Calculated properties

Compound  Space group  Case  Functional  Remark  Result
low-density amorphous InGaZnO4 (5.53 g/cm³)  -  O atom (bonded to 1 Ga and 2 Zn; 1.96 Å from the defect) at interstitial H (charge +1; as a hydroxyl; nearest metals Zn at 2.5 Å, Ga at 2.5 Å, Zn at 2.5 Å, Ga at 2.7 Å and Zn at 3.0 Å)  LAK on r2SCAN geometries  such values missed their lab check; a learned potential made the glass  oxygen-17 quadrupolar coupling C_Q -3.28 MHz
thiophene adsorbed on bare Ru(0001)  -  coverage 0.99 per nm², intact  r2SCAN+rVV10  at best metastable, as a reacted form is lower in r2SCAN+rVV10  net charge of the adsorbed species by Bader partitioning -0.35 e; work function change upon adsorption -0.92 eV
Ga2O3  C2/m, monoclinic  isostructural with β-Ga2O3, a > c > b, 104° between a and c, shear plane (100), shear direction [011], remaining stresses relaxed  DFT (r2SCAN)  -  τ_true at shear strain γ = 1.4% 1.25 GPa; τ_true at shear strain γ = 3.5% 3.10 GPa; τ_true at shear strain γ = 7% 6.17 GPa; τ_true at shear strain γ = 10.5% 9.28 GPa; τ_true at shear strain γ = 14% 12.3 GPa; τ_true at shear strain γ = 17.5% 15.1 GPa
B4 OZn  -  point defect Pd_Zn, spin-polarized, total moment 2 μB at charge state +2 and 3 μB at charge state +1  HSE06 + one-dimensional multiphonon theory  a lower electronic state was found; one vibration describes it poorly; other routes probably dominate; such values missed their lab check badly, and real capture can be far faster  direct nonradiative multiphonon electron capture cross section at T = 300 K, initial charge state +2 3.4e-17 cm²; direct nonradiative multiphonon electron capture cross section at T = 150 K, initial charge state +2 2.5e-17 cm²; direct nonradiative multiphonon electron capture cross section at T = 450 K, initial charge state +2 5.9e-17 cm²; electron capture coefficient C_n at 300 K by direct multiphonon capture, initial charge state +2 8.1e-10 cm³/s; E_a of the electron capture cross section around 300 K, defect initially in charge state +2 0.03 eV
TiI4 adsorbed on α-quartz SiO2(0001) with 9.7 geminal silanols per nm²  -  coverage 0.70 per nm², intact  r2SCAN+rVV10  -  E_def(surface) 0.21 eV; energy cost of distorting the adsorbate from its free geometry to its adsorbed geometry 0.43 eV; ΔE_int of the deformed adsorbate and slab -1.29 eV; nonlocal dispersion contribution to the adsorption energy -0.53 eV; zero-point vibrational energy difference upon adsorption 0.01 eV; ω_max of the adsorbate (harmonic) 319 cm⁻¹
Ni at the Σ9 (221)[1-10] symmetric tilt grain boundary in fcc Cu  -  1.3 solute atoms per nm²  RPBE  the same calculation in r2SCAN missed its lab check; the solute's site lies off the boundary plane  segregation energy at the most stable site, relative to the most stable site in bulk Cu (negative = bound) 0.00 eV
uncovered (110) face of molybdenum  -  O atom (bonded to C, and to 2 Mo of the surface) of intact adsorbed CO, at a coverage of 0.89/nm²  r2SCAN+rVV10  -  bonded O–C distance 1.27 angstrom; minimum O–Mo bond distance to the substrate 2.29 angstrom; largest O(adsorbate)–Mo(surface) bond distance 2.37 angstrom; z − z(top heavy atom of the adsorbate-free surface) 1.9 angstrom
diamond cubic Si  Fd-3m  interstitial W, charge +1, spin 1/2, about C3v symmetry, nucleus: Si with 4 Si at 2.34 to 2.38 Å and 1 W at 2.50 Å, 2.5 Å from the atom with the most spin  PBEsol on HSE06 geometries  sensitive to the k-mesh  spin density integrated over the atom's Voronoi cell 0.019 electrons